At the PBE level, the ZrTiO4 (100) surface in C2/m (6.1-Å-thick slab) shows an ionization energy of 7.7 eV. At the PBE level, a Hf-on-Sc substitution in ScRuP in P-62m (x_Hf = 16.7%) shows a density of states within about 0.4 eV of the Fermi level of 0.412 states/eV per atom. At the PBE level, the rock-salt CrTe (001) surface (8.6-Å-thick slab) shows a net magnetic moment of 2.0 μB/atom. When TiO2 (rutile, P42/mnm) is measured, the mean surface energy is 2.2 J/m² (anhydrous surface). At the Buckingham (force field) level, the TiO2-II (100) surface (9.1-Å-thick slab) shows a surface energy of 2.4 J/m2.